a-InGaZnO4 (cooling rate 270 K/ps), O atom (bonded to 1 In, 2 Ga and 1 Zn at 1.91 to 2.42 Å), defect-free, melt-quenched sample 7 by r2SCAN with semicore states (remark: such values missed their lab check; a learned potential made the glass) => ¹⁷O QCC (C_Q) -2.59 MHz